First-principles data

We ran band alignment in G0W0 (on r2SCAN's bands) on a (0001) slab of Na$_2$Ba$_2$O$_3$ (R-3m) (remark: about 0.6 eV more on a face of like energy) and found that its G₀W₀ ionization energy (IE) of the lowest-energy facet is 3.94 eV and its G0W0 electron affinity is -0.81 eV.